## polar orthorhombic (Pca21) ZrO2 with Al on 12.5% of the cation sites and compensating vacancies on 3.12% of the O sites, clamped to the polar phase's (111) plane at +2% biaxial strain, in its own lowest orientation, one quasi-random Zr28Al4O62 cell
r2SCAN+rVV10 results
remark: the best-oriented polar phase is strongly distorted
ECN(Al): 5.0
average bond length of Al: 1.889 Å
ECN(Zr): 6.2
average bond length of Zr: 2.133 Å
ECN(O): 3.0
average bond length of O: 2.093 Å

## layered hexagonal (held flat) AlN with Ca on 8.33% of the cation sites and Hf on 8.33% of the cation sites, clamped to the wurtzite phase's (0001) plane at -2% biaxial strain, one quasi-random Al40Ca4Hf4N48 cell
r2SCAN+rVV10 results
ECN(Al): 3.2
average bond length of Al: 1.795 Å
ECN(Ca): 4.2
average bond length of Ca: 2.145 Å
ECN(Hf): 4.1
average bond length of Hf: 2.010 Å